DFT results

Calculations on tetragonal In$_5$RuSc (space group No. 123) with r²SCAN yield a per-atom electron population of the occupied Sc(3d) states of 2.0, a scandium 3d band centre (filled states only, Fermi level at zero) of -1.76 eV, a per-atom electron population of the occupied Ru(4d) states of 7.6, a ruthenium 4d band centre (filled states only, Fermi level at zero) of -1.90 eV, a per-atom electron population of the occupied In(5s) states of 1.1 and an indium 5s band centre (filled states only, Fermi level at zero) of -5.89 eV.
Calculations on rhombohedral Al$_2$Cl$_8$KTl (space group No. 148) with r²SCAN+rVV10 yield a per-atom electron population of the occupied K(3p) states of 6.0, a barycentre of the filled part of the K 3p band referenced to the valence band edge E$_v$ of -11.11 eV, a per-atom electron population of the occupied Tl(6s) states of 2.0, a barycentre of the filled part of the Tl 6s band referenced to the valence band edge E$_v$ of -2.24 eV, a per-atom electron population of the occupied Tl(6p) states of 0.6 and a per-atom electron population of the occupied Al(3p) states of 1.5.
Calculations on Ba2Au3In4Sb (space group P-4m2) with r²SCAN yield a per-atom electron population of the occupied Ba(5p) states of 6.0, a barium 5p band centre (filled states only, Fermi level at zero) of -13.93 eV, a per-atom electron population of the occupied Au(5d) states of 9.7, a gold 5d band centre (filled states only, Fermi level at zero) of -4.60 eV, a per-atom electron population of the occupied In(5s) states of 1.4 and an indium 5s band centre (filled states only, Fermi level at zero) of -5.33 eV.
With r²SCAN+U, we obtain for triclinic F$_{11}$Li$_3$Ni$_5$O (space group No. 1) a per-atom electron population of the occupied Ni(3d) states of 8.2, a barycentre of the filled part of the Ni 3d band referenced to the valence band edge E$_v$ of -3.28 eV, a per-atom electron population of the occupied O(2p) states of 5.3, a barycentre of the filled part of the O 2p band referenced to the valence band edge E$_v$ of -1.80 eV, a per-atom electron population of the occupied F(2p) states of 5.7 and a barycentre of the filled part of the F 2p band referenced to the valence band edge E$_v$ of -4.93 eV.
Calculations on orthorhombic Ir$_2$La$_3$Zn$_9$ (space group No. 71) with r²SCAN yield a per-atom electron population of the occupied Zn(3d) states of 9.9 and a zinc 3d band centre (filled states only, Fermi level at zero) of -7.36 eV.
With r²SCAN, we obtain for monoclinic Al$_3$AuY$_3$ (space group No. 12) a per-atom electron population of the occupied Y(4d) states of 2.0, an yttrium 4d band centre (filled states only, Fermi level at zero) of -1.60 eV, a per-atom electron population of the occupied Au(5d) states of 9.5, a gold 5d band centre (filled states only, Fermi level at zero) of -5.27 eV, a per-atom electron population of the occupied Al(3p) states of 2.5 and an aluminum 3p band centre (filled states only, Fermi level at zero) of -1.97 eV.
Calculations on monoclinic K$_3$La$_2$S$_6$Sc (space group No. 12) with r²SCAN+rVV10 yield a per-atom electron population of the occupied K(3p) states of 6.0, a barycentre of the filled part of the K 3p band referenced to the valence band edge E$_v$ of -12.62 eV, a per-atom electron population of the occupied La(5d) states of 1.8, a per-atom electron population of the occupied La(4f) states of 0.2, a barycentre of the filled part of the La 4f band referenced to the valence band edge E$_v$ of -0.71 eV and a per-atom electron population of the occupied Sc(3d) states of 1.5.
With r²SCAN, we obtain for K3LiCd2H8 (space group P-3m1) a per-atom electron population of the occupied K(3p) states of 6.0, a barycentre of the filled part of the K 3p band referenced to the valence band edge E$_v$ of -12.74 eV, a per-atom electron population of the occupied Cd(4d) states of 10, a barycentre of the filled part of the Cd 4d band referenced to the valence band edge E$_v$ of -6.95 eV, a per-atom electron population of the occupied H(1s) states of 1.6 and a barycentre of the filled part of the H 1s band referenced to the valence band edge E$_v$ of -1.35 eV.
With r²SCAN, we obtain for monoclinic LiMo$_2$O$_8$Sb (space group No. 15) a per-atom electron population of the occupied Mo(4d) states of 3.3, a barycentre of the filled part of the Mo 4d band referenced to the valence band edge E$_v$ of -4.89 eV, a per-atom electron population of the occupied Sb(5s) states of 1.6, a barycentre of the filled part of the Sb 5s band referenced to the valence band edge E$_v$ of -5.90 eV, a per-atom electron population of the occupied Sb(5p) states of 1.4 and a barycentre of the filled part of the Sb 5p band referenced to the valence band edge E$_v$ of -3.55 eV.
Calculations on monoclinic Br$_2$I$_4$Tl$_2$U (space group No. 12) with r²SCAN+U yield a per-atom electron population of the occupied Tl(6s) states of 2.0, a barycentre of the filled part of the Tl 6s band referenced to the valence band edge E$_v$ of -4.14 eV, a per-atom electron population of the occupied Tl(6p) states of 0.8, a per-atom electron population of the occupied U(6d) states of 2.3, a per-atom electron population of the occupied U(5f) states of 2.8 and a barycentre of the filled part of the U 5f band referenced to the valence band edge E$_v$ of -0.72 eV.
With r²SCAN+rVV10, we obtain for triclinic C$_{16}$H$_{36}$Cu$_2$F$_{12}$N$_6$O$_4$P$_2$ (space group No. 2) a per-atom electron population of the occupied F(2p) states of 5.4 and a barycentre of the filled part of the F 2p band referenced to the valence band edge E$_v$ of -5.83 eV.
With r²SCAN+rVV10, we obtain for C12H8O4Pb (space group C2/c) a per-atom electron population of the occupied Pb(6s) states of 1.9, a barycentre of the filled part of the Pb 6s band referenced to the valence band edge E$_v$ of -5.37 eV, a per-atom electron population of the occupied Pb(6p) states of 0.9, a barycentre of the filled part of the Pb 6p band referenced to the valence band edge E$_v$ of -2.89 eV, a per-atom electron population of the occupied H(1s) states of 0.7 and a barycentre of the filled part of the H 1s band referenced to the valence band edge E$_v$ of -5.64 eV.
With r²SCAN+rVV10, we obtain for tetragonal CsTe$_4$Yb (space group No. 125) a per-atom electron population of the occupied Cs(5p) states of 6.0, a cesium 5p band centre (filled states only, Fermi level at zero) of -8.78 eV, a per-atom electron population of the occupied Yb(5d) states of 1.9, a per-atom electron population of the occupied Yb(4f) states of 13.6, an ytterbium 4f band centre (filled states only, Fermi level at zero) of -0.94 eV and a per-atom electron population of the occupied Te(5s) states of 1.8.
With r²SCAN, we obtain for CaYPd4 (space group F-43m) a per-atom electron population of the occupied Y(4d) states of 2.0, an yttrium 4d band centre (filled states only, Fermi level at zero) of -2.50 eV, a per-atom electron population of the occupied Pd(4d) states of 9.4 and a palladium 4d band centre (filled states only, Fermi level at zero) of -2.93 eV.
Calculations on TiMoGa6 (space group P4/mmm) with r²SCAN yield a per-atom electron population of the occupied Ga(4p) states of 2.1 and a gallium 4p band centre (filled states only, Fermi level at zero) of -4.64 eV.
Calculations on tetragonal Co$_2$Zn (space group No. 139) with r²SCAN yield a per-atom electron population of the occupied Co(3d) states of 7.9, a cobalt 3d band centre (filled states only, Fermi level at zero) of -2.60 eV, a per-atom electron population of the occupied Zn(3d) states of 10 and a zinc 3d band centre (filled states only, Fermi level at zero) of -7.68 eV.
With r²SCAN+rVV10, we obtain for orthorhombic Cs$_2$NaS$_4$Sb (space group No. 70) a per-atom electron population of the occupied Cs(5p) states of 6.0, a barycentre of the filled part of the Cs 5p band referenced to the valence band edge E$_v$ of -7.71 eV, a per-atom electron population of the occupied Sb(5s) states of 1.3, a barycentre of the filled part of the Sb 5s band referenced to the valence band edge E$_v$ of -10.19 eV, a per-atom electron population of the occupied Sb(5p) states of 2.6 and a per-atom electron population of the occupied S(3p) states of 4.9.
Calculations on orthorhombic Pt$_3$SiY$_4$ (space group No. 25) with r²SCAN yield a per-atom electron population of the occupied Y(4d) states of 2.0, an yttrium 4d band centre (filled states only, Fermi level at zero) of -2.57 eV, a per-atom electron population of the occupied Pt(5d) states of 9.0, a platinum 5d band centre (filled states only, Fermi level at zero) of -3.54 eV, a per-atom electron population of the occupied Si(3p) states of 3.2 and a silicon 3p band centre (filled states only, Fermi level at zero) of -2.38 eV.
Calculations on orthorhombic CuGe$_2$Pd$_8$ (space group No. 71) with r²SCAN yield a per-atom electron population of the occupied Ge(4p) states of 2.6 and a germanium 4p band centre (filled states only, Fermi level at zero) of -4.34 eV.
With r²SCAN, we obtain for cubic BiTi$_3$ (space group No. 223) a per-atom electron population of the occupied Ti(3d) states of 3.0, a titanium 3d band centre (filled states only, Fermi level at zero) of -1.30 eV, a per-atom electron population of the occupied Bi(6s) states of 1.6, a bismuth 6s band centre (filled states only, Fermi level at zero) of -12.16 eV, a per-atom electron population of the occupied Bi(6p) states of 3.8 and a bismuth 6p band centre (filled states only, Fermi level at zero) of -4.03 eV.
With r²SCAN+rVV10, we obtain for monoclinic (H$_3$O)CF$_3$SO$_3$ (space group No. 14) a per-atom electron population of the occupied C(2p) states of 1.6, a barycentre of the filled part of the C 2p band referenced to the valence band edge E$_v$ of -7.64 eV, a per-atom electron population of the occupied H(1s) states of 0.4, a barycentre of the filled part of the H 1s band referenced to the valence band edge E$_v$ of -7.97 eV, a per-atom electron population of the occupied S(3p) states of 1.7 and a barycentre of the filled part of the S 3p band referenced to the valence band edge E$_v$ of -6.28 eV.
With r²SCAN, we obtain for cubic Ag$_2$Ge$_3$Li$_3$ (space group No. 224) a per-atom electron population of the occupied Ag(4d) states of 9.7, a silver 4d band centre (filled states only, Fermi level at zero) of -5.66 eV, a per-atom electron population of the occupied Ge(4s) states of 1.7, a germanium 4s band centre (filled states only, Fermi level at zero) of -8.42 eV, a per-atom electron population of the occupied Ge(4p) states of 3.2 and a germanium 4p band centre (filled states only, Fermi level at zero) of -3.20 eV.
With r²SCAN, we obtain for NaAgAs2O6 (space group C2/c) a per-atom electron population of the occupied O(2p) states of 5.0 and a barycentre of the filled part of the O 2p band referenced to the valence band edge E$_v$ of -3.76 eV.
With r²SCAN, we obtain for tetragonal Ag$_5$SbZn (space group No. 123) a per-atom electron population of the occupied Ag(4d) states of 9.9, a silver 4d band centre (filled states only, Fermi level at zero) of -4.96 eV, a per-atom electron population of the occupied Zn(3d) states of 10, a zinc 3d band centre (filled states only, Fermi level at zero) of -7.63 eV, a per-atom electron population of the occupied Sb(5s) states of 1.8 and an antimony 5s band centre (filled states only, Fermi level at zero) of -9.30 eV.